crystal, space group, system, functional, remark, substitution energy E_sub [eV]
Cs₂InBiI₆, "R3̄, No. 148", "Bi-site Sn (SnBi), site fraction 1/4", HSE, doubtful: it includes the strain energy of another functional's geometry, 0.0
Be₂SnSiAs₄, "I4̄, No. 82", "Be-site Mg (MgBe) (site 2 of 2), site fraction 1/10", SevenNet-l3i5 (machine-learned potential), -, -0.2
Sr2CuZn2Sb3, P63/mmc, "Mg substituting for Cu, 1 in 6", r2SCAN+D3(BJ)-ATM+SOC, -, 0.5
Cu2ZnSnSe4, I-42m, "Ga substituting for Cu, 1 in 10", r²SCAN, doubtful, 0.5
La₂Ni₄GeP₃, "Cmm2, No. 35", "P-site Sb (SbP) (site 3 of 3), site fraction 1/9", LDA, doubtful: it includes the strain energy of another functional's geometry, 1.0
Hf2ZrSeTe5, P3m1, "Nb substituting for Hf (next to 6 Te), 1 in 8", SOGGA, doubtful: it includes the strain energy of another functional's geometry, 1.2
MgAl2O4 spinel, Fd-3m, "Sn substituting for Mg, 1 in 8", GGA-PBEsol, doubtful: two programs disagree under PBEsol, 5.9
Ti8GaC4, C2/m, "Sc substituting for Ti (site 2 of 2), 1 in 16", HSE, doubtful: it includes the strain energy of another functional's geometry, 0.4
SrPdBi2O6, R3, "Te substituting for Bi (site 2 of 2), 1 in 8", GGA-PBEsol, -, 1.4
SrNi3Al2, P6/mmm, "Zn substituting for Al, 1 in 12", PET-OMat-S (machine-learned potential), -, 0.6
Ti₃TaC₂, "P6₃/mmc, No. 194", "C-site P (PC), site fraction 1/16", r²SCAN, -, 1.4
K2CuNiF6, I4/mmm, "Pb substituting for Cu, 1 in 4", r²SCAN, doubtful, -0.8
TaMoN, "P4/nmm, No. 129", "Ta-site Pb (PbTa), site fraction 1/8", HSE, -, 6.6
RuSn₂, "I4/mcm, No. 140", "Ru-site Pd (PdRu), site fraction 1/8", GGA-PBEsol, -, -1.0
La₂Pt₄NiGa₃, "C222, No. 21", "Ga-site Si (SiGa) (5-fold site), site fraction 1/9", OFR2, doubtful: it includes the strain energy of another functional's geometry, -0.5
TiNbSi₂As₂, "P4mm, No. 99", "Ti-site Mo (MoTi), site fraction 1/4", HSE, -, 0.8